First-principles data

DFT (r2SCAN) gives the (100) face of bcc molybdenum carrying 3.8 Cl atoms/nm² annealed from a random as-deposited configuration (mean over 2 configurations, 159 Å² surface unit cell) (remark: the bare face reconstructs in this cell) a mean interatomic distance of bonded Mo–Cl pairs linking added atoms and substrate of 2.58 Å.